First-principles data

PBEsol run on ordered Rb0.25K0.5Na0.25Br in P2/m finished: static permittivity = 7.2
LAK run on ordered LiGaSe1.5Te0.5 in C2 finished: theoretical band gap = 2.80 eV
HSE06 run on SrHfF6 in R-3m (remark: doubtful: it includes the strain energy of another functional's geometry) finished: energy of formation = -3.96 eV per atom
WC run on MgCd2InPd6Si2 in R3m finished: density of states within about 0.4 eV of the Fermi level = 0.370 states/eV per atom
HSEsol run on KGaSnSeS3 in P1, on the lattice of KGaGeSeS3 finished: theoretical band gap = 3.04 eV
r²SCAN run on LaAgCdP2 in P3m1 finished: density = 6.211 g/cm³, mean distance to the nearest neighbour = 2.701 Å, lattice constant a = 4.305 Å, lattice constant c = 7.016 Å, mean distance from the P site to its 7 nearest neighbours = 2.813 Å
r²SCAN run on NbPd3 in P6_3/mmc finished: energy of formation = -0.42 eV per atom
BEEF-vdW run on ScAgTe2 in P-3m1 finished: volume = 27.5 Å³ per atom
r²SCAN run on Zr3Au2Cd in P4/mmm finished: volume = 20.1 Å³ per atom
LDA+SOC run on ordered Na0.5Li0.5TaS2 in P-3m1 finished: volume = 15.8 Å³ per atom
HSEsol run on ordered LiBeP0.5Sb0.5 in P4mm finished: mean electron mass = 0.31 electron masses
rVV10 run on RhAl3 in Pm-3n finished: energy of formation = -0.57 eV per atom
HSE03 run on ordered In0.5Al0.5P0.5Sb0.5 in Pmm2, pressure: 6 GPa finished: theoretical band gap = 0.80 eV
HSE06 run on Rb2MnBr4 in I4/mmm (remark: not the ground state) finished: largest spin moment on one atom = 4.678 μB
LDA+U run on EuSc2O4I in P4/mmm finished: volume = 15.5 Å³ per atom
PBEsol run on CsReCl6 in R-3 finished: lowest optical phonon at the zone centre (negative if imaginary) = 42.59 cm⁻¹